First-principles data

Q: What does r2SCAN give for skutterudite iridium triphosphide(110) surface (space group Im$\bar{3}$, #204) (outermost layer half a plane of P, subsurface 2 P, from the bulk band edges)?
A: The ionization potential (IP) is 4.36 eV.

Task: estimate the r2SCAN with HSE06 band edges result for a Mg vacancy ($\mathrm{V_{Mg}}$) in magnesium tetraphosphide (MgP$_{4}$) (space group P2$_{1}$/c, #14) (Δμ at the growth limit of lowest defect ΔH$_{f}$) (remark: further charges may be stable).
Answer: formation energy at the VBM for charge state 0 3.09 eV, formation energy at the VBM for charge state -1 3.13 eV and formation energy at the VBM for charge state -2 3.29 eV

Task: estimate the r2SCAN result for a neutral Ni vacancy in Heusler MgNi2In (space group Fm-3m) (Ni-rich).
Answer: defect formation energy without geometry optimisation 0.16 eV and ΔM$_{tot}$ 0.0 Bohr magnetons

Task: estimate the r2SCAN+rVV10 result for a randomly mixed alloy of Bi$_{2}$Te$_{1.133}$Se$_{1.867}$ (space group R$\bar{3}$m, #166).
Answer: volume 31.5 Å³/atom